substitutional Mo on the S site in freestanding 2H-MoS2 monolayer / dielectric-dependent range-separated hybrid r2SCAN (remark: such values missed their lab check) / (0/+) donor level above the valence band: 0.89 eV / (0/+) donor level below the conduction band: 1.86 eV / (+1/0) transition level referenced to vacuum: -5.77 eV / (-/0) acceptor level above the valence band: 1.91 eV / (-/0) acceptor level below the conduction band: 0.84 eV / (0/-1) transition level referenced to vacuum: -4.75 eV
loss of one O atom from adsorbed HCO to the surface, forming CH* and O*, on Si-terminated WSi2(112) in the tetragonal phase / rev-vdW-DF2 (remark: not checked against measurements; the surface itself rearranges) / reaction energy for separately adsorbed reactants and products: -1.40 eV
wurtzite GaN with B on 16.7% of the cation sites, (0001) film at 0% biaxial strain, one quasi-random Ga40B8N48 cell, uniform polarization reversal through the layered hexagonal structure / DFT-PBEsol (remark: the same calculation in r2SCAN+rVV10 missed its lab check; real films switch at far lower fields) / theoretical intrinsic coercivity from the steepest slope of the polarization-reversal path, forward: 37.8 MV/cm / backward-switching intrinsic E_c, from the steepest gradient of the energy–polarization path: 36.5 MV/cm
monoclinic β-Ga2O3 (C2/m) with 4.17% of the Ga atoms replaced by Ta (1.6×10²¹ cm⁻³), neutral dopant in a periodic supercell, site coordinated by 6 O, undoped r2SCAN lattice parameters, without SOC / HSE06 on r2SCAN geometries (remark: not checked against measurements) / Fermi energy above the conduction band edge for jellium doping of the pure host to the same electron density: 1.434 eV